DFT results

Ge0.19Si0.28Se0.4S0.13 glass
functional: r2SCAN+rVV10
remark: a learned potential made the glass
mass density ρm: 3.492 g/cc
modulus of elasticity in tension: 26.876 GPa
mean number of nearest neighbours: 2.930
average distance between bonded atoms: 2.336 Å
formation energy relative to the pure elements: -0.280 eV atom⁻¹

Zn0.52Si0.3W0.18O1.66 glass
functional: r2SCAN+rVV10
remark: a learned potential made the glass
mass density ρm: 4.760 g/cc
modulus of elasticity in tension: 63.015 GPa
mean coordination of the cations: 4.320
average distance between bonded atoms: 1.850 Å
formation energy relative to the pure elements: -2.221 eV atom⁻¹

Zr0.44Ge0.37Hf0.19O2 glass
functional: r2SCAN+rVV10
remark: a learned potential made the glass
dens.: 5.72 g/cc

amorphous Hf70Si30 oxide
functional: r2SCAN+rVV10
remark: a learned potential made the glass
dens.: 7.18 g/cc

Ge0.07Sb0.3Se0.56S0.07 glass
functional: r2SCAN+rVV10
remark: a learned potential made the glass
dens.: 4.94 g/cc

hafnium lanthanum scandium oxynitride glass (La/(Hf+La+Sc) = 0.29, Sc/(Hf+La+Sc) = 0.2, N/(N+O) = 0.5)
functional: r2SCAN+rVV10
remark: a learned potential made the glass
dens.: 7.70 g/cc

amorphous Co83B12Cr5
functional: r2SCAN meta-GGA
remark: a learned potential made the glass; some cells are partly ordered
dens.: 8.45 g/cc

silicon barium lanthanum oxynitride glass (Ba/(Si+Ba+La) = 0.21, La/(Si+Ba+La) = 0.21, N/(N+O) = 0.38)
functional: r2SCAN+rVV10
remark: a learned potential made the glass
mass density ρm: 4.430 g/cc
modulus of elasticity in tension: 88.995 GPa
mean coordination of the cations: 5.412
average distance between bonded atoms: 2.276 Å
formation energy relative to the pure elements: -2.499 eV atom⁻¹

Si0.61Al0.25B0.14O1.8 glass
functional: r2SCAN+rVV10
remark: a learned potential made the glass
mass density ρm: 2.263 g/cc
modulus of elasticity in tension: 70.917 GPa
mean coordination of the cations: 3.907
average distance between bonded atoms: 1.631 Å
formation energy relative to the pure elements: -2.932 eV atom⁻¹

Hf0.42Ti0.35La0.18Si0.05O1.91 glass
functional: r2SCAN+rVV10
remark: a learned potential made the glass
dens.: 6.68 g/cc

amorphous Fe62B33W5
functional: r2SCAN meta-GGA
remark: a learned potential made the glass
dens.: 8.01 g/cc

Hf0.66Si0.21Al0.13O1.94 glass
functional: r2SCAN+rVV10
remark: a learned potential made the glass
mass density ρm: 7.195 g/cc
modulus of elasticity in tension: 124.486 GPa
mean coordination of the cations: 5.532
average distance between bonded atoms: 2.001 Å
formation energy relative to the pure elements: -3.486 eV atom⁻¹

silicon calcium barium oxynitride glass (Ca/(Si+Ca+Ba) = 0.24, Ba/(Si+Ca+Ba) = 0.06, N/(N+O) = 0.68)
functional: r2SCAN+rVV10
remark: a learned potential made the glass
dens.: 3.17 g/cc

Zr0.6Sr0.4O1.6 glass
functional: r2SCAN+rVV10
remark: a learned potential made the glass
dens.: 4.97 g/cc

Sn0.6Mg0.29Zn0.11O1.6 glass
functional: r2SCAN+rVV10
remark: a learned potential made the glass
mass density ρm: 5.772 g/cc
modulus of elasticity in tension: 132.589 GPa
mean coordination of the cations: 5.487
average distance between bonded atoms: 2.059 Å
formation energy relative to the pure elements: -2.012 eV atom⁻¹

Ge0.6Bi0.34Si0.06O1.83 glass
functional: r2SCAN+rVV10
remark: a learned potential made the glass
dens.: 5.78 g/cc

amorphous Si95Mg5 oxynitride with 95% N
functional: r2SCAN+rVV10
remark: a learned potential made the glass
mass density ρm: 2.976 g/cc
modulus of elasticity in tension: 242.807 GPa
mean coordination of the cations: 4.043
average distance between bonded atoms: 1.758 Å
formation energy relative to the pure elements: -1.161 eV atom⁻¹

amorphous As48Sb14Se38
functional: r2SCAN+rVV10
remark: a learned potential made the glass
dens.: 4.83 g/cc

As0.27Se0.34S0.39 glass
functional: r2SCAN+rVV10
remark: a learned potential made the glass
mass density ρm: 3.524 g/cc
modulus of elasticity in tension: 13.353 GPa
mean number of nearest neighbours: 2.277
average distance between bonded atoms: 2.307 Å
formation energy relative to the pure elements: 0.002 eV atom⁻¹

amorphous Al41Mg27Hf18Si14 oxide
functional: r2SCAN+rVV10
remark: a learned potential made the glass
dens.: 4.41 g/cc

amorphous In49W19Sn18Zn14 oxide
functional: r2SCAN+rVV10
remark: a learned potential made the glass
dens.: 6.76 g/cc

Ge0.27As0.18Se0.55 glass
functional: r2SCAN+rVV10
remark: a learned potential made the glass
mass density ρm: 4.311 g/cc
modulus of elasticity in tension: 17.688 GPa
mean number of nearest neighbours: 2.703
average distance between bonded atoms: 2.410 Å
formation energy relative to the pure elements: -0.133 eV atom⁻¹

amorphous Si74P26 oxide
functional: r2SCAN+rVV10
remark: a learned potential made the glass
mass density ρm: 2.303 g/cc
modulus of elasticity in tension: 61.827 GPa
mean coordination of the cations: 4.032
average distance between bonded atoms: 1.602 Å
formation energy relative to the pure elements: -2.759 eV atom⁻¹

amorphous Si71Ge15Al14 oxide
functional: r2SCAN+rVV10
remark: a learned potential made the glass
dens.: 2.51 g/cc